First-principles data

formula; space group; method; result
MoO6Sr2Ta; P21/c, #14; HSE; size of the largest magnetic moment inside any molybdenum atomic sphere 1.64 μ_B
IrRh2W; Cmcm, #63; r²SCAN; "imaginary part of the interband dielectric function at 0.5 eV 51; imaginary part of the interband dielectric function at 0.75 eV 48; imaginary part of the interband dielectric function at 1 eV 38; imaginary part of the interband dielectric function at 1.25 eV 31; imaginary part of the interband dielectric function at 1.5 eV 35; imaginary part of the interband dielectric function at 2 eV 42"
Cu3Sn4; R-3m, #166; r²SCAN; D(EF) 0.33 per eV per atom
ordered Hf0.25Ti0.75Ga; Pmma, #51; r²SCAN; "principal component of the electric field gradient at the hafnium site 9.44 ×10²¹ V/m²; EFG asymmetry (Hf) 0.68; absolute value of eQV_zz/h at the hafnium nucleus 769 MHz; position of the highest-frequency peak in the hafnium NQR spectrum 157 MHz"
PaPu3S8Tl3; R-3m, #166; r2SCAN+rVV10; "shortest Pa–S bond length 2.72 Å; shortest Pu–S bond length 2.78 Å; shortest Tl–S bond length 3.22 Å"
Co5Mn3; Cmmm, #65; r²SCAN; "ρλ along the worst axis 15.8 ×10⁻¹⁶ Ω m²; spin polarization of the current 87 %"
MnNi9Ta2; P4/mmm, #123; r²SCAN; magnitude of the Mn spin magnetic moment with spin-orbit coupling 3.86 μ_B
L12 FePd3; -; r²SCAN; "mean Bader atomic volume of iron 10.8 Å^3; mean Bader atomic volume of palladium 15.6 Å^3"
Bi2ScSr2; Ibam, #72; r2SCAN+rVV10 shifted to the HSE06 gap; "static refractive index n(0) 3.23; high-frequency dielectric constant 10.4; 589 nm refractive index 3.33; long-wavelength birefringence 0.275; refractive-index anisotropy at 589 nm 0.155; optical absorption edge at 1 μm⁻¹ (direct transitions only) 0.84 eV"
Ag4Ca3La2; P-3m1, #164; r²SCAN; "La 5d orbital occupancy per atom 2.7; La 5d-band center vs. EF (occupied states) -1.35 eV; La 4f orbital occupancy per atom 0.1; La 4f-band center vs. EF (occupied states) -1.72 eV; Ag 4d orbital occupancy per atom 9.8; Ag 4d-band center vs. EF (occupied states) -4.96 eV"
Ga3Ir2Li3; R3m, #160; r²SCAN; D(EF) 0.30 per eV per atom
Nd3Tl5; Cmcm; r²SCAN; D(EF) 0.52 per eV per atom